Zn_6 on hydroxylated monoclinic HfO$_{2}$($\bar{1}$11) (2.3 terminal, 2.3 bridging OH per nm²), unreacted adsorbed state; HSE06+D3(BJ)//r2SCAN+rVV10 (remark: the same calculation in r2SCAN+rVV10 missed its lab check; the flat form may be barely stable, or a saddle; the flat form isn't level); energy of the heaped or upright form less the flat-lying form -0.39 eV
amorphous Ta$_{2}$O$_{5}$ with a surface OH density of 4.7 nm⁻², O atom (in C4H13N2OTi; bonded to H and Ti; donating an H bond to O) of the adsorbed product of the step O-Ti(NMe2)3* + H2O → O-Ti(NMe2)2(OH)* + HNMe2 (earlier: Ti(NMe2)4 binds at O-H and loses NMe2 as HNMe2), 0.79 nm⁻² coverage; HSE06 ΔSCF on r2SCAN+rVV10 geometries (remark: its lab check passed, but had no case like this; one small patch, and a learned potential made the glass; the surface is metastable, as it has a lower form; the product may have lower forms); core-level O 1s binding energy (from the vacuum level of the adsorbate-free surface, calibrated to one measured line) 535.68 eV; core-level O 1s binding-energy shift (relative to the substrate's own line) 0.36 eV
H$_{2}$O$_{2}$(ad) → 2 OH(ad) on Mo(110) ((CH$_{3}$)$_{3}$CN precoverage: 2.9 nm⁻²), A = 1.75 nm²; optB88-vdW//rev-vdW-DF2 (remark: the same calculation in rev-vdW-DF2 missed its lab check on clean surfaces' barriers; no saddle, as the path falls straight to the products; a reactant or product has no intact minimum); energy of the proposed path's top above the separately adsorbed products 5.42 eV; energy of the proposed path's top relative to the gas-phase reactant -0.78 eV
vacancy-compensated Be-doped Pca2₁ ZrO$_{2}$, Be on 3.12% of cation sites and vacancies on 1.56% of O sites, -2% biaxial strain relative to the polar phase's (001) plane, lowest-energy orientation for this phase, one Zr$_{31}$BeO$_{63}$ SQS cell; DFT (LDA) (remark: not checked against measurements); shortest edge of the pseudocubic cell 4.934 Å; middle edge of the pseudocubic cell 5.104 Å; longest edge of the pseudocubic cell 5.210 Å
hydroxyl-covered wurtzite ZnO(0001) bearing 5.6 μ-OH per nm², etch step *Zn + *OH + HCl(g) + H2O(g) → *Zn-Cl + H2O(g) + H2O(g) (HCl turning OH into H2O, with H2O as the proton's relay), in-plane cell area of 1.08 nm²; r2SCAN+rVV10 (remark: not checked against measurements; other bonds change too; the polar slab has an unscreened field); reaction energy (from the separated reactants to the adsorbed products, before desorption) -3.56 eV
anatase TiO$_{2}$, migration of the Br interstitial, path: the lowest for long-range travel, charge +1; DFT-r2SCAN (remark: not checked against measurements); migration barrier 1.09 eV; migration volume (positive if pressure raises the barrier) 1.5 Å³; slope of the migration barrier with tensile biaxial strain in the (001) plane -110 meV/%; slope of the migration barrier with tensile strain under uniaxial stress along [100] (minimum over orientations) -190 meV/%; slope of the migration barrier with tensile strain under uniaxial stress along [100] (maximum over orientations) 101 meV/%
gaseous IrBr4, name: iridium tetrabromide; binary-encounter-Bethe (BEB) theory on G0W0 levels//ωB97X-D3(BJ) (remark: not checked against measurements; a ground state's spin is unsure); total electron-impact ionization cross section at 70 eV 23.2 Å²; total electron-impact ionization cross section at 100 eV 21.9 Å²; total electron-impact ionization cross section at 200 eV 16.6 Å²; total electron-impact ionization cross section at 500 eV 9.42 Å²; total electron-impact ionization cross section at 1000 eV 5.63 Å²
α-Al2O3 (R-3c), Ru on Al's site, charge +1, spin 1, about C1 symmetry, nucleus: O with 3 Al at 1.87 to 2.01 Å and 1 Ru at 1.93 Å, 1.93 Å from the atom with the most spin; DFT-HSE06; net p spin on the atom (in its PAW sphere) 0.066 electrons